With a search for surface states (r²SCAN+rVV10), we obtain for InHg2LiTe4 (I-42m) a calculated part of the gap that surface states fill of 0.00 eV, a calculated reach of filled surface states into the gap of 0.00 eV and a calculated reach of empty surface states into the gap of 0.00 eV.
With a search for surface states (r²SCAN+rVV10), we obtain for proustite (Ag3AsS3) a calculated part of the gap that surface states fill of 1.19 eV, a calculated reach of filled surface states into the gap of 0.00 eV and a calculated reach of empty surface states into the gap of 1.20 eV.